First-principles data

Within rev-vdW-DF2, CHCHCHCHCC/Mo(111) is found to have a shortest C–Mo bond length between adsorbate and surface of 2.12 Å and a longest carbon-carbon bond length in the adsorbate of 1.45 Å.
Within rev-vdW-DF2, Cp adsorbed on Mo/N-terminated β-Mo2N(001) is found to have a shortest C–Mo bond length between adsorbate and surface of 2.31 Å, a shortest H–Mo bond length between adsorbate and surface of 2.13 Å and a longest carbon-carbon bond length in the adsorbate of 1.48 Å.